{"formula": "V_O + 2 H near the a-Al₂O₃/a-SiO₂ interface", "case": "a-SiO₂ side of interface 1, d = 0.5 Å", "xc": "HSE06", "remark": "one site in one model", "net spin magnetic moment in charge state -2 [μB]": 0.00}
{"formula": "Ga vacancy near the interface of coherently strained Al₀.₂₅Ga₀.₇₅N on GaN(0001)", "case": "1.6 Å deep in GaN from interface 2, the N-polar (0001̄) face of GaN in contact with Al₀.₂₅Ga₀.₇₅N, 4-fold N coordinated", "xc": "HSE06", "remark": "one site in one model", "net spin magnetic moment in charge state -2 [μB]": 1, "minimum nitrogen–nitrogen separation across the vacancy in the -2 charge state [Å]": 3.46, "Hirshfeld spin moment of the N atom carrying the most spin, charge state -2 [μB]": 0.75}